compound  space group  functional  result
Ag6AuZn2  C2/m, No. 12  DFT-r2SCAN  states at the Fermi level per eV per atom of its element (Ag 4d) 0.035; states at the Fermi level per eV per atom of its element (Au 5d) 0.065; states at the Fermi level per eV per atom of its element (Zn 3d) 0.005
EuGe2Zn2  I4/mmm, No. 139  DFT-r2SCAN  states at the Fermi level per eV per atom of its element (Eu 5d) 0.36; states at the Fermi level per eV per atom of its element (Eu 4f) 0.25; states at the Fermi level per eV per atom of its element (Zn 3d) 0.011; states at the Fermi level per eV per atom of its element (Ge 4s) 0.067; states at the Fermi level per eV per atom of its element (Ge 4p) 0.22
AgPd3Te  P21/m, No. 11  DFT-r2SCAN  plasma frequency 3.97 eV; rms Fermi velocity 5.38 ×10⁵ m/s; resistivity times mean free path 18.0 ×10⁻¹⁶ Ω m²; lowest plasma frequency 2.64 eV; highest plasma frequency 4.83 eV; resistivity times mean free path along best axis 12.5 ×10⁻¹⁶ Ω m²
Ru6SbTi5  Immm, No. 71  DFT-r2SCAN  plasma frequency 2.59 eV; rms Fermi velocity 4.18 ×10⁵ m/s; resistivity times mean free path 31.7 ×10⁻¹⁶ Ω m²; lowest plasma frequency 2.31 eV; highest plasma frequency 3.02 eV; resistivity times mean free path along best axis 24.6 ×10⁻¹⁶ Ω m²
Ag2Ga3Zn2  C2/m, No. 12  DFT-r2SCAN  resistivity times mean free path along worst axis 17.1 ×10⁻¹⁶ Ω m²
S3V2  P-1, No. 2  DFT-r2SCAN  energy of formation -1.22 eV/atom
C9H6N2O3  P21/c, No. 14  r2SCAN+rVV10 shifted to the HSE06 gap  onset of direct absorption at 1 per μm 3.10 eV; calculated onset above band gap 0.08 eV; onset of direct absorption at 10 per μm 3.43 eV; direct absorption at 589 nm 0.00 per μm; efficiency of an ideal solar cell 0.5 μm thick by direct absorption 3.3 %
Zr5Fe4Ir  P4/mmm  DFT-r2SCAN  plasma frequency 3.98 eV; rms Fermi velocity 3.75 ×10⁵ m/s; resistivity times mean free path 13.3 ×10⁻¹⁶ Ω m²; lowest plasma frequency 2.12 eV; highest plasma frequency 4.64 eV; resistivity times mean free path along best axis 9.97 ×10⁻¹⁶ Ω m²
CuSn7Ti10  P-31m, No. 162  DFT-r2SCAN  calculated band gap with spin-orbit coupling 0.00 eV
Y2Ni2Te  P-6m2  DFT-r2SCAN  bulk modulus 83 GPa
AgBF6Pb  P1, No. 1  r2SCAN+rVV10  field gradient Vzz (Ag) -11.3 ×10²¹ V/m²; field gradient's asymmetry (Ag) 0.44; field gradient Vzz (Pb) 19.7 ×10²¹ V/m²; field gradient's asymmetry (Pb) 0.08; field gradient Vzz (B) -0.035 ×10²¹ V/m²; field gradient's asymmetry (B) 0.49
AlHf2Ru3  P4/mmm, No. 123  DFT-r2SCAN  unscreened plasma energy of free electrons 5.02 eV; least unscreened plasma energy over polarisations 4.75 eV; lowest plasmon 16.46 eV; sunlight absorbed by an opaque piece 50 %; daylight through a 10 nm film 23 %; width of hyperbolic range 0.00 eV
Hf6NP2  C2/m, No. 12  DFT-r2SCAN  permittivity at 633 nm (ε1) 5.3; permittivity at 633 nm (ε2) 19
AuCuNbZn  P4mm, No. 99  DFT-r2SCAN  energy of formation -0.12 eV/atom
CaCo4In6  I-42m, No. 121  DFT-r2SCAN  net moment 0.00 μB/atom
C10H14CrN2NaO8  C2/c, No. 15  r2SCAN+rVV10  energy above hull 155 meV/atom; cohesive energy 4.78 eV/atom; density 1.95 g/cm³
Ti5Zn  P-62m, No. 189  DFT-r2SCAN  width of hyperbolic range 0.00 eV; mean interband ε2 from 800 to 2500 nm 52
MnSO3·3H2O  P212121, No. 19  r2SCAN+U+rVV10  Curie Weiss temperature -9.1 K
Bi4La8SbTe3  R-3m, No. 166  r2SCAN+rVV10  mean interband ε2 from 800 to 2500 nm 1.1
AgCo2Zr2  P4/mbm, No. 127  DFT-r2SCAN  absorption of a small sphere in water (400 to 700 nm) 13 μm²/μm³; absorption of a small sphere in water (700 to 1350 nm) 4.3 μm²/μm³
C12H8CdI2N4O  P21, No. 4  r2SCAN+rVV10  elastic constant (C46) -1.4 GPa
Y2Pt4InAl  P-3m1  DFT-r2SCAN  bulk modulus 137 GPa
K6O2S  C2/m  r2SCAN+rVV10  electron density of states mass 0.45 m_e; effective density of conduction states at 300 K 7.5e+18 per cm³; distance to the next conduction band 1.67 eV; hole mass 9.5 m_e; hole density of states mass 16 m_e; effective density of valence states at 300 K 1.6e+21 per cm³
AgLaSn2Te4  P2/m, No. 10  r2SCAN+rVV10  elastic constant (C11) 68.1 GPa; elastic constant (C12) 28.9 GPa; elastic constant (C13) 41.7 GPa; elastic constant (C22) 74.4 GPa; elastic constant (C23) 39.4 GPa; elastic constant (C33) 71.6 GPa